{"compound": "magnesium thorium selenide MgThSe3", "space_group": "#63", "method": "r²SCAN", "c-axis hole effective mass [m₀]": 0.20, "hole effective mass along a [m₀]": 0.79, "m_h* along b [m₀]": 1.0}
{"compound": "rubidium potassium zirconium oxide RbKZrO3", "space_group": "#15", "method": "r²SCAN", "m_h* at 9° from [10−1] [m₀]": 1.6, "m_h* at 4° from [101] [m₀]": 6.0}
{"compound": "Cs2AuHI6", "space_group": "I4/mmm", "method": "r²SCAN+rVV10", "effective hole mass parallel to the ab plane [m₀]": 1.3, "c-axis hole effective mass [m₀]": 1.2}
{"compound": "lithium thallium niobium chloride LiTlNbCl6", "space_group": "#163", "method": "r²SCAN+rVV10", "effective hole mass parallel to the ab plane [m₀]": 22, "c-axis hole effective mass [m₀]": 6.5}